First-principles data

## Hf/N-terminated HfN(100) with adsorbed Hf(NH$_{2}$)Br$_{4}$
rev-vdW-DF2 results
N-H bond length within the adsorbate: 1.03 Å